formula; space group; case; expt.; method; remark; result
B2CTe; R3m; sheet, 1 layer thick; -; PET-OMat-S (machine-learned potential); doubtful: it includes the strain energy of another functional's geometry; energy of formation 0.7 eV per atom
GeSi2N4; P21/m; (010) surface, 5.9 Å film; -; r²SCAN; -; ionization potential 6.4 eV
fluorite cadmium fluoride; Fm-3m; (110) face, 21.0 Å slab; CdF2 (fluorite, Fm-3m): electron affinity = 4 eV (single crystal, photoemission yield); DFT-LDA; -; electron affinity 5.2 eV
Ta3Nb3AsP5; Cm; -; -; LAK; doubtful: it includes the strain energy of another functional's geometry; energy of formation -0.9 eV per atom